First-principles data

PBEsol+D3(BJ) gives the (112̄0) surface of ordered InP₀.₆As₀.₄ [R3m, #160] (8.4 Å thick film) (remark: doubtful: it includes the strain energy of another functional's geometry) a surface energy of 0.86 J/m2.

B3LYP predicts that ordered AlAs₀.₇₅Sb₀.₂₅ [Amm2, #38] has a calculated band gap of 2.04 eV.

r2SCAN gives the point defect Pd_Hg× in Pd₂SbHg [Fm3̄m, #225] (32-atom supercell, elemental reference states) (remark: doubtful: it includes the strain energy of another functional's geometry) a formation energy of -0.91 eV.

AM05 predicts that the (100) surface of orthorhombic ZnSiN2 [Pna21] (13.1 Å film) has an ionization energy of 5.47 eV.

PBEsol predicts that the (100) surface of aluminium antimonide [I4̄m2, #119] (10.9 Å thick film) has a density of states within about 0.2 eV of the Fermi level of 0.483 states/eV per atom.

rev-vdW-DF2 gives an ultrathin sheet of PbSnO₂ [P4mm, #99] (2 monolayers) a cleavage energy of 0.56 J/m2.

PET-OMat-S (machine-learned potential) gives HfTiSi2 [Pmn21] a volume of 16.1 Å³/atom.

PET-OMat-S (machine-learned potential) gives Si₂CGe [P3m1, #156] a volume of 16.1 Å³/atom.

PET-OMAD-S (machine-learned potential) gives ordered Ta₀.₅Nb₀.₅As₀.₅P₀.₅ [Imm2, #44] a lowest optical phonon at the zone centre (negative if imaginary) of 147.0 cm⁻¹.

PBE predicts that the (112̄0) surface of TiMoNH [R3m, #160] (5.9 Å thick film) has a calculated band gap of 0.00 eV.

r2SCAN gives the (001) surface of ordered Hf₀.₅Zr₀.₅N [I4₁/amd, #141] (4.6 Å thick film) (remark: doubtful: it includes the strain energy of another functional's geometry) a surface energy of 1.69 J/m2.

MACE-MPA-0 (machine-learned potential) predicts that the (11-20) surface of TiNbC2 [R-3m] (7.7 Å film) has a surface energy of 2.96 J/m2.

PBEsol gives the point defect Mo_Ta in TaNbO₅ [Pmc2₁, #26] (1 out of 4) a net spin moment of the cell of 0.940 μB and a largest spin moment on one atom of 0.512 μB.

SevenNet-0 (machine-learned potential) predicts that Al2PAs [P3m1] has a highest zone-centre vibration of the computed cell of 379.4 cm⁻¹.

PBE gives the (101̄0) surface of wurtzite gallium mononitride (11.0 Å thick film) an ionization energy of 5.73 eV. In experiments on GaN (P63mc), the ionisation energy is 7.5 eV (p-type; sum of electron affinity and band gap).

rev-vdW-DF2 gives the (001) surface of pseudobrookite magnesium dititanate (10.1 Å thick film) an electron affinity of 4.28 eV.